First-principles data

| Compound | Space group | System | Theory | Remark | Result |
|---|---|---|---|---|---|
| MnIr2Al3 | P4/mmm | - | HSE06 | doubtful: it relaxed to a cell whose proportions differ from the given one's by over 8% | mean density of states in a window of roughly ±0.2 eV centred on EF 0.241 states/eV per atom; DOS spin polarization near EF -53.17 %; polycrystalline shear modulus in the Voigt-Reuss-Hill approximation 96.66 GPa; Young's modulus (Voigt–Reuss–Hill average) 237.4 GPa; elastic stiffness c11 361.3 GPa; elastic stiffness c12 74.78 GPa |
| CSi3 | Pmn21 | - | AM05 | - | mean density of states in a window of roughly ±0.2 eV centred on EF 0.151 states/eV per atom |
| AgAl2Zr2 | P4/mbm | - | r²SCAN | - | mean density of states in a window of roughly ±0.2 eV centred on EF 0.401 states/eV per atom |
| AuZn5 | P-62m | - | LDA | - | mean density of states in a window of roughly ±0.2 eV centred on EF 0.173 states/eV per atom |
| Ta3Tl | P4/mmm | at 3 GPa | HISS | - | mean density of states in a window of roughly ±0.2 eV centred on EF 0.369 states/eV per atom; mean Fermi velocity ⟨vF⟩ 4.633 10⁵ m/s |
| Ag4PdSn | C2/m | - | HSE06 | - | mean density of states in a window of roughly ±0.2 eV centred on EF 0.250 states/eV per atom |
| B2CaCo3 | P6/mmm | - | LDA | - | mean density of states in a window of roughly ±0.2 eV centred on EF 0.337 states/eV per atom |
| Ga3NPSb | P3m1 | - | HSEsol | - | mean density of states in a window of roughly ±0.2 eV centred on EF 0.078 states/eV per atom; polycrystalline shear modulus in the Voigt-Reuss-Hill approximation 22.65 GPa; Young's modulus (Voigt–Reuss–Hill average) 62.51 GPa; elastic stiffness c11 104.4 GPa; elastic stiffness c12 83.86 GPa; elastic stiffness c13 56.68 GPa |
| NbPd3V2 | P4/mmm | - | HSE06 | - | mean density of states in a window of roughly ±0.2 eV centred on EF 0.690 states/eV per atom |
| LiS8 | P-1 | at 4.5 GPa | r²SCAN+D3(BJ) | - | mean density of states in a window of roughly ±0.2 eV centred on EF 0.226 states/eV per atom |
| Al3CuTi2W2 | P4mm | - | rMS-RPBEl | - | mean density of states in a window of roughly ±0.2 eV centred on EF 0.913 states/eV per atom |
| Si2TiZr2 | P4/mbm | - | r²SCAN+rVV10 | - | mean density of states in a window of roughly ±0.2 eV centred on EF 0.913 states/eV per atom |
| AgCoIrNi | Pmm2 | uniaxial strain ε = -0.5% along [010] | PBEsol | - | mean density of states in a window of roughly ±0.2 eV centred on EF 1.399 states/eV per atom; mean Fermi velocity ⟨vF⟩ 2.060 10⁵ m/s; DOS spin polarization near EF -36.58 %; highest spin magnetic moment among all atomic sites 1.641 μ_B; energy difference ΔE with respect to the unstrained lattice 0.345 meV/atom; tension-positive uniaxial stress -1.344 GPa |
| Fe2NiRu5 | I4/mmm | - | r²SCAN | - | mean density of states in a window of roughly ±0.2 eV centred on EF 1.190 states/eV per atom |
| NbS3TaTe | P3m1 | same cell size and shape as NbVS3Te | HSE06+D3(BJ) | - | mean density of states in a window of roughly ±0.2 eV centred on EF 0.710 states/eV per atom |
| BaHfSb2 | R-3m | same cell size and shape as BaHfAs2 | PBEsol | - | mean density of states in a window of roughly ±0.2 eV centred on EF 0.239 states/eV per atom; mean Fermi velocity ⟨vF⟩ 6.531 10⁵ m/s |